First-principles data

Task: estimate the HISS result for Cl₆GeNa₂Sn [R3].
Answer: softest optical mode frequency at q = 0 (negative if unstable) 41.19 cm^-1

Task: estimate the hybrid DFT (HSE06) result for Ir₃LaTi₂ [P4/mmm].
Answer: softest optical mode frequency at q = 0 (negative if unstable) 74.76 cm^-1

Task: estimate the DFT (PBEsol) result for CNb₂Sb [P6₃/mmc] (at the lattice parameters of Hf₂CSb).
Answer: softest optical mode frequency at q = 0 (negative if unstable) 47.58 cm^-1

Q: What does DFT (r2SCAN) give for AuLaO₂ [R-3m]?
A: The softest optical mode frequency at q = 0 (negative if unstable) is 82.34 cm^-1, the ε∞ (isotropic average) is 4.750, the long-wavelength index of refraction (isotropic average) is 2.180 and the birefringence (ne − no) is -0.020.

Q: What does DFT (PBEsol) give for Au₂BaBi₂ [P2₁/m] (at the lattice parameters of BaAu₂Sb₂)?
A: The softest optical mode frequency at q = 0 (negative if unstable) is 30.91 cm^-1.

Q: What does PET-MAD-S 1.6+D3(BJ) (machine-learned potential) give for 3R-MoSe2 [R3m] (+1% uniaxial strain along [1-100])?
A: The softest optical mode frequency at q = 0 (negative if unstable) is 157.7 cm^-1.

Task: estimate the AM05 result for F₂Rb [I4/mmm] (+3% [100] uniaxial strain, lateral dimensions fixed).
Answer: softest optical mode frequency at q = 0 (negative if unstable) -66.20 cm^-1

Q: What does MACE-MPA-0 (machine-learned potential) give for Ti6PdSb [Pm-3]?
A: The softest optical mode frequency at q = 0 (negative if unstable) is 105.0 cm^-1.

Task: estimate the DFT (PBEsol) result for Cd₂HgMgS₄ [Pmm2].
Answer: softest optical mode frequency at q = 0 (negative if unstable) 32.06 cm^-1

Task: estimate the hybrid DFT (HSE06) result for CdMg₂Te₅Zn₂ [R3m].
Answer: softest optical mode frequency at q = 0 (negative if unstable) 23.02 cm^-1

Q: What does DFT (PBEsol) give for 211 MAX phase AlCV₂ (-1.5% biaxial (11-20) strain at constant perpendicular cell length)?
A: The softest optical mode frequency at q = 0 (negative if unstable) is 116.5 cm^-1.

Q: What does DFT (r2SCAN) give for As₃BaW [C2/m] (at p = 3 GPa)?
A: The softest optical mode frequency at q = 0 (negative if unstable) is 54.52 cm^-1.

Q: What does DFT (r2SCAN) give for V2CIn [P63/mmc]?
A: The softest optical mode frequency at q = 0 (negative if unstable) is 69.30 cm^-1.

Q: What does DFT (PBEsol) give for SSe₃Sr₆Te₂ [C2/m]?
A: The softest optical mode frequency at q = 0 (negative if unstable) is 48.62 cm^-1, the ε∞ (isotropic average) is 5.638, the isotropic average of the lattice thermal conductivity tensor at room temperature is 3.916 W/m·K, the mean κ_lat of the monoisotopic crystal at room temperature is 3.970 W/m·K and the long-wavelength index of refraction (isotropic average) is 2.374.

Q: What does DFT (r2SCAN) give for BiNaO₆Sc₂ [R3] (at p = 16 GPa)?
A: The softest optical mode frequency at q = 0 (negative if unstable) is 170.7 cm^-1.

Q: What does DFT (r2SCAN) give for CGeSn₂ [P6₃mc] (-3.6% biaxial (10-10) strain at constant perpendicular cell length)?
A: The softest optical mode frequency at q = 0 (negative if unstable) is 32.34 cm^-1.